Simulation summary

Compound	Symmetry	Case	Method	Calculated smallest direct gap [eV]
orthorhombic MoMg₃N₄	Pmn2₁	under biaxial strain of +0.75% in the (010) plane	BLYP	3.241